Simulation summary

Q: What does PBE0 give for CaSSe₄ (space group #31)?
A: The calculated electronic band gap is 1.89 eV.

Task: estimate the DFT-PBE result for TiMoIr₃Co₃ (space group #6).
Answer: enthalpy of formation -0.35 eV per atom

Task: estimate the DFT-r2SCAN result for Mg₆Sb₃As (space group #166) (at 2 GPa).
Answer: lattice parameter along the a axis 8.932 Å, unit-cell parameter c 11.44 Å, mass density 3.694 g/cm3, mean nearest-neighbour (NN) spacing 2.697 Å, minimum first-shell coordination distance d_min of As 2.654 Å and distance from As to its farthest first-shell neighbor 2.654 Å

Q: What does MACE-MPA-0 (machine-learned potential) give for scandium orthoniobate (space group #115)?
A: The mean atomic volume is 10.9 Å³/atom.

Q: What does PET-OMat-S (machine-learned potential) give for TaNbP2 (space group P-6m2)?
A: The lowest Γ-point phonon frequency excluding acoustic modes (imaginary reported as negative) is 74.11 cm^-1.

Q: What does PBE+D3 give for hexagonal trilithium phosphide (space group #194) (biaxially strained by +2% in the (0001) plane)?
A: The total energy per atom referenced to zero strain is 4.494 meV/atom and the half-trace of the in-plane stress tensor (compression negative) is 2.484 GPa.

Q: What does DFT-r2SCAN give for hcp indium metal (remark: without LO-TO splitting)?
A: The highest phonon wavenumber at q = 0 (without LO–TO splitting) is 115 cm^-1.

Q: What does DFT-PBEsol give for SnGeHfSiO₈ (space group #44)?
A: The average electron effective mass is 0.30 m0.